| compound | system | theory | remark | result |
|---|---|---|---|---|
| gaseous Mo(allyl)(CO)2 | name: (allyl)dicarbonylmolybdenum | PBE0-D3(BJ)//ωB97X-D3(BJ) | not checked against measurements | vertical detachment energy (VDE) of the anion 2.09 eV |
| gaseous CH2FCl | name: chlorofluoromethane | PBE0-D3(BJ)//ωB97X-D3(BJ) | not checked against measurements; not a one-electron transition, so may not be a spectrum's first strong band | negative-ion vertical detachment energy (ion made up of loosely held fragments) 3.70 eV |
| gaseous Me2S2 | name: dimethyl disulfide | PBE0-D3(BJ)//ωB97X-D3(BJ) | not checked against measurements | vertical detachment energy (VDE) of the anion 1.81 eV |
| gaseous MoCp(allyl)(CO) | name: (allyl)(carbonyl)(cyclopentadienyl)molybdenum | r2SCAN-D4//ωB97X-D3(BJ) | not checked against measurements | vertical detachment energy (VDE) of the anion 1.64 eV |
| gaseous AuMe3(PMe3) | name: trimethyl(trimethylphosphine)gold | r2SCAN-D4//ωB97X-D3(BJ) | not checked against measurements; the ion is at best metastable | negative-ion vertical detachment energy (ion made up of loosely held fragments) 1.81 eV |
| gaseous ZrH | name: zirconium monohydride | CCSD(T)//ωB97X-D3(BJ) | not checked against measurements | vertical detachment energy (VDE) of the anion 0.96 eV |
| gaseous AlH3(OMe2) | name: (dimethyl ether)trihydridoaluminium | ωB97M-V//ωB97X-D3(BJ) | not checked against measurements; the ion is at best metastable | negative-ion vertical detachment energy (ion made up of loosely held fragments) 1.05 eV |
| gaseous Mo(NH3) | name: amminemolybdenum | B2GP-PLYP-D3(BJ)//ωB97X-D3(BJ) | not checked against measurements; spin-contaminated; the ion is at best metastable | vertical detachment energy (VDE) of the anion 0.30 eV |
| gaseous GaH3(NMe3) | name: trihydrido(trimethylamine)gallium | CCSD(T)//ωB97X-D3(BJ) | not checked against measurements; the ion is at best metastable | negative-ion vertical detachment energy (ion made up of loosely held fragments) 1.03 eV |
| gaseous Zr(OH)2 | name: dihydroxozirconium | B2GP-PLYP-D3(BJ)//ωB97X-D3(BJ) | not checked against measurements | vertical detachment energy (VDE) of the anion 0.59 eV |
| gaseous RuFCl3 | name: trichlorofluororuthenium | r2SCAN-D4//ωB97X-D3(BJ) | not checked against measurements | vertical detachment energy (VDE) of the anion 4.28 eV |
| gaseous FeOCl | name: chlorooxoiron | PBE0-D3(BJ)//ωB97X-D3(BJ) | not checked against measurements | vertical detachment energy (VDE) of the anion 2.65 eV |
| gaseous MoOCl(NEt2) | name: chloro(diethylamido)oxomolybdenum | B2GP-PLYP-D3(BJ)//ωB97X-D3(BJ) | not checked against measurements | vertical detachment energy (VDE) of the anion 1.32 eV |
| gaseous CH2NHMe | name: methylaminomethyl radical | B2GP-PLYP-D3(BJ)//ωB97X-D3(BJ) | not checked against measurements; more diffuse functions might bind the anion more; the ion is at best metastable | vertical detachment energy (VDE) of the anion 0.01 eV |
| gaseous SiH2(NMe3) | name: dihydrido(trimethylamine)silicon | r2SCAN-D4//ωB97X-D3(BJ) | not checked against measurements; the ion is at best metastable | negative-ion vertical detachment energy (ion made up of loosely held fragments) 1.45 eV |
| gaseous Mo(CNMe) | name: (methyl isocyanide)molybdenum | r2SCAN-D4//ωB97X-D3(BJ) | not checked against measurements | vertical detachment energy (VDE) of the anion 0.65 eV |
| gaseous TaHF2 | name: difluorohydridotantalum | CCSD(T)//ωB97X-D3(BJ) | not checked against measurements | vertical detachment energy (VDE) of the anion 1.00 eV |
| gaseous PdF2 | name: palladium difluoride | PBE0-D3(BJ)//ωB97X-D3(BJ) | not checked against measurements | vertical detachment energy (VDE) of the anion 3.74 eV |
| gaseous WI | name: tungsten monoiodide | PBE0-D3(BJ)//ωB97X-D3(BJ) | not checked against measurements; includes a large, rough spin-orbit shift; a ground state's spin is unsure; probably a little low, as the bonds to iodine come out too short | vertical detachment energy (VDE) of the anion 1.50 eV |
| gaseous CrO2I2 | name: diiododioxochromium | CCSD(T)//ωB97X-D3(BJ) | not checked against measurements; a large triples correction; spin-contaminated; probably a little low, as the bonds to iodine come out too short | vertical detachment energy (VDE) of the anion 3.69 eV |
| gaseous Pt(O2CH) | name: (formato)platinum | ωB97M-V//ωB97X-D3(BJ) | not checked against measurements; unsure, as CCSD(T) disagrees | vertical photodetachment energy of the anion in its rearranged form 2.54 eV |
| gaseous IrCl2(OH) | name: dichloro(hydroxo)iridium | PBE0-D3(BJ)//ωB97X-D3(BJ) | not checked against measurements | vertical detachment energy (VDE) of the anion 3.13 eV |
| gaseous GaMe3(AsH3) | name: (arsine)trimethylgallium | CCSD(T)//ωB97X-D3(BJ) | not checked against measurements; the ion is at best metastable | vertical detachment energy (VDE) of the anion 1.39 eV |
| gaseous RhCp(CO) | name: carbonyl(cyclopentadienyl)rhodium | ωB97M-V//ωB97X-D3(BJ) | not checked against measurements | vertical detachment energy (VDE) of the anion 1.83 eV |
| gaseous ZrEtCl | name: chloro(ethyl)zirconium | r2SCAN-D4//ωB97X-D3(BJ) | not checked against measurements | vertical detachment energy (VDE) of the anion 0.84 eV |
| gaseous SiH2(NHMe2) | name: (dimethylamine)dihydridosilicon | CCSD(T)//ωB97X-D3(BJ) | not checked against measurements; the ion is at best metastable | negative-ion vertical detachment energy (ion made up of loosely held fragments) 1.36 eV |
| gaseous (SiMeCl2)2 | name: 1,1,2,2-tetrachloro-1,2-dimethyldisilane | ωB97M-V//ωB97X-D3(BJ) | not checked against measurements | vertical detachment energy (VDE) of the anion 1.95 eV |
| gaseous FeCp | name: (cyclopentadienyl)iron | B2GP-PLYP-D3(BJ)//ωB97X-D3(BJ) | not checked against measurements | vertical detachment energy (VDE) of the anion 0.66 eV |
| gaseous CuCl(NH2) | name: amidochlorocopper | B2GP-PLYP-D3(BJ)//ωB97X-D3(BJ) | not checked against measurements; the double hybrid and the other functionals disagree; an electronic state is unsure | vertical detachment energy (VDE) of the anion 4.10 eV |
| gaseous Ru(allyl)2 | name: bis(allyl)ruthenium | CCSD(T)//ωB97X-D3(BJ) | not checked against measurements | vertical detachment energy (VDE) of the anion 1.41 eV |
| gaseous Hf(CF3)(OMe)3 | name: trimethoxo(trifluoromethyl)hafnium | ωB97M-V//ωB97X-D3(BJ) | not checked against measurements; the ion is at best metastable | vertical detachment energy (VDE) of the anion 1.38 eV |
| gaseous AlCl2(dmp) | name: dichloro(3-dimethylaminopropyl)aluminium | r2SCAN-D4//ωB97X-D3(BJ) | not checked against measurements; the ion is at best metastable | vertical detachment energy (VDE) of the anion 1.55 eV |